First-principles data

Formula & Space group & Theory & Result \\
\hline
KMg2Zn2Bi3 & R-3m & PET-MAD-S 1.6 (machine-learned potential) & volume 30.1 Å^3/atom \\
CrWFe10 & Cm & PET-OMat-S (machine-learned potential) & incompressibility 132 GPa \\